elementary step CHC* + O* → C2* + OH* on Ru(101̄5) by harmonic transition-state theory on optB88-vdW//rev-vdW-DF2 (remark: the same calculation in rev-vdW-DF2 missed its lab check on barriers; a lower path, on which other bonds change too, may exist) => log10 of the forward rate constant in s⁻¹ (200 °C, per site at unit coverages) -8.9, log10 of the forward rate constant in s⁻¹ (300 °C, per site at unit coverages) -5.1, log10 of the forward rate constant in s⁻¹ (400 °C, per site at unit coverages) -2.4, log10 of the backward rate constant in s⁻¹ (300 °C, per site at unit coverages) -2.0
Br atom transfer from adsorbed AlBrI to the Al-terminated Al₃Ti(110) surface, leaving AlI* by harmonic transition-state theory on RPBE//rev-vdW-DF2 => log10 of the forward rate constant in s⁻¹ (200 °C) 9.1, log10 of the forward rate constant in s⁻¹ (300 °C) 9.7, log10 of the forward rate constant in s⁻¹ (400 °C) 10.1, log10 of the backward rate constant in s⁻¹ (300 °C, per site at unit coverages) 11.7
surface reaction BHN(C(CH₃)(NCH₃))(CH₃)(ads) → BN(C(CH₃)(NCH₃))(CH₃)(ads) + H(ads) on Ir(111) by harmonic transition-state theory on RPBE//rev-vdW-DF2 => log10 of the forward rate constant in s⁻¹ (200 °C) 13.0, log10 of the forward rate constant in s⁻¹ (300 °C) 13.1, log10 of the forward rate constant in s⁻¹ (400 °C) 13.1, log10 of the backward rate constant in s⁻¹ (300 °C, per site at unit coverages) 2.1
Mo(C₆H₆)₂* fragmentation step giving Mo(C₆H₆)* + C₆H₆* on an Mo(321) slab by harmonic transition-state theory on RPBE//rev-vdW-DF2 (remark: DFT didn't follow the whole path) => log10 of the forward rate constant in s⁻¹ (200 °C) 8.7, log10 of the forward rate constant in s⁻¹ (300 °C) 9.2, log10 of the forward rate constant in s⁻¹ (400 °C) 9.6, log10 of the backward rate constant in s⁻¹ (300 °C, per site at unit coverages) -1.0, log10 of the reaction probability per collision from the gas (300 °C) 0.0
the reaction cyclo[C(CH2CH3)(SiI)CHCHCHCH]* → (EtCp)* + SiI* on Ni-terminated δ-Ni2Si(100) (axes b < a < c) by harmonic transition-state theory on rev-vdW-DF2 (remark: this method missed its lab check on barriers; only an estimate, as no saddle converged) => log10 of the forward rate constant in s⁻¹ (200 °C) 7.1, log10 of the forward rate constant in s⁻¹ (300 °C) 8.2, log10 of the forward rate constant in s⁻¹ (400 °C) 9.0
the reaction CH3C(C)O* → CH3CO* + C* on Ni(111) by harmonic transition-state theory on rev-vdW-DF2 (remark: this method missed its lab check on barriers) => log10 of the forward rate constant in s⁻¹ (200 °C) 1.1, log10 of the forward rate constant in s⁻¹ (300 °C) 3.1, log10 of the forward rate constant in s⁻¹ (400 °C) 4.5, log10 of the backward rate constant in s⁻¹ (300 °C, per site at unit coverages) 7.1
SiH₃OC(CH₃)(CHC(CH₃)(O))(ads) → SiH₂OC(CH₃)(CHC(CH₃)(O))(ads) + H(ads) on Rh(211) by harmonic transition-state theory on r2SCAN+rVV10//rev-vdW-DF2 (remark: the same calculation in rev-vdW-DF2 missed its lab check on barriers; a lower, chelated state may have been missed; it probably has a faster way to split; the saddle is mainly another motion than the bond's breaking; the slab's lower magnetic state isn't used) => log10 of the forward rate constant in s⁻¹ (200 °C) 12.3, log10 of the forward rate constant in s⁻¹ (300 °C) 12.4, log10 of the forward rate constant in s⁻¹ (400 °C) 12.5
reaction Ir(EtCp)(cod)* → Ir(cod)* + (EtCp)* on Al/Ir-terminated IrAl(110), cod: 1,5-cyclooctadiene by harmonic transition-state theory on r2SCAN+rVV10//rev-vdW-DF2 (remark: the same calculation in rev-vdW-DF2 missed its lab check on barriers; the saddle is mainly another motion than the bond's breaking) => log10 of the forward rate constant in s⁻¹ (200 °C) 1.6, log10 of the forward rate constant in s⁻¹ (300 °C) 3.5, log10 of the forward rate constant in s⁻¹ (400 °C) 4.9, log10 of the backward rate constant in s⁻¹ (300 °C, per site at unit coverages) -16.2, log10 of the reaction probability per collision from the gas (300 °C) -4.5
the reaction Co(CH2CHCH2)(CO)3* + H* → Co(CO)3* + CH3CHCH2* on Si-terminated CoSi2(111) by harmonic transition-state theory on optB88-vdW//rev-vdW-DF2 (remark: the same calculation in rev-vdW-DF2 missed its lab check on barriers; an adsorbed state has a lower form, perhaps behind a barrier; the path may rise further; a lower path, on which other bonds change too, may exist; only an estimate, as no saddle converged) => log10 of the forward rate constant in s⁻¹ (200 °C, per site at unit coverages) 2.9, log10 of the forward rate constant in s⁻¹ (300 °C, per site at unit coverages) 4.6, log10 of the forward rate constant in s⁻¹ (400 °C, per site at unit coverages) 5.8
dissociation of adsorbed PH₃ into adsorbed PH₂ and H on the Co/Si-terminated CoSi(100) surface by harmonic transition-state theory on r2SCAN+rVV10//rev-vdW-DF2 (remark: the same calculation in rev-vdW-DF2 missed its lab check on barriers; the saddle is mainly another motion than the bond's breaking; the slab's lower magnetic state isn't used) => log10 of the forward rate constant in s⁻¹ (200 °C) 3.5, log10 of the forward rate constant in s⁻¹ (300 °C) 5.1, log10 of the forward rate constant in s⁻¹ (400 °C) 6.2, log10 of the backward rate constant in s⁻¹ (300 °C, per site at unit coverages) 6.5, log10 of the reaction probability per collision from the gas (300 °C) 0.0
the reaction SiHOH* → SiOH* + H* on W(110) by harmonic transition-state theory on r2SCAN+rVV10//rev-vdW-DF2 (remark: the same calculation in rev-vdW-DF2 missed its lab check on barriers) => log10 of the forward rate constant in s⁻¹ (200 °C) 12.9, log10 of the forward rate constant in s⁻¹ (300 °C) 12.9, log10 of the forward rate constant in s⁻¹ (400 °C) 13.0, log10 of the backward rate constant in s⁻¹ (300 °C, per site at unit coverages) 8.7
the reaction AlCl2I* → AlCl2* + I* on Al-terminated θ-CuAl2(001) by harmonic transition-state theory on optB88-vdW//rev-vdW-DF2 (remark: the same calculation in rev-vdW-DF2 missed its lab check on barriers) => log10 of the forward rate constant in s⁻¹ (200 °C) 9.2, log10 of the forward rate constant in s⁻¹ (300 °C) 9.8, log10 of the forward rate constant in s⁻¹ (400 °C) 10.2, log10 of the backward rate constant in s⁻¹ (300 °C, per site at unit coverages) 10.0, log10 of the reaction probability per collision from the gas (300 °C) 0.0